| crystal | case | functional | remark | result |
|---|---|---|---|---|
| NiSi grown by thermal ALD on Ni/Si-terminated NiSi(111) with a Ni(EtCp)2 → SiH2I2 cycle | doses: 10 Pa for 2 s then 100 Pa for 10 s, with 5 s purges | a mean-field microkinetic model on rev-vdW-DF2 (worse than guessing on published processes) | this model missed its lab check; growth from the precursor alone may be false; the model has no sink for the precursor's carbon, so any that stays limits growth; some by-products' volatility is assumed; by-products leave only because the model's crowding weakens their binding; self-limited growth, off the film's composition | net Ni growth per cycle at 200 °C 0.15 atoms/nm²; net Si growth per cycle at 200 °C 0.076 atoms/nm² |
| thermal ALD cycle NiCl2/purge/O2/purge/CH3OH/purge for Ni growth on Ni(111) | doses: 10 Pa for 2 s then 100 Pa for 10 s then 100 Pa for 10 s, with 5 s purges | a mean-field microkinetic model on rev-vdW-DF2 (worse than guessing on published processes) | this model missed its lab check; growth may be false or begin too cold, as the functionals may put it too far downhill; may miss an oxide, with no Hubbard U; saturation is unsure, as dense layers rebuild the surface; no growth of Ni, with solid NiO favoured | net Ni growth per cycle at 300 °C 0.019 atoms/nm² |